When C at a subsurface interstitial site of Rh(110) (most stable subsurface site within 2.15 Å of the surface, 1.6 C per nm²) is calculated with rev-vdW-DF2, the largest displacement of a host atom is 0.24 Å and the strain energy of the host lattice is 0.76 eV.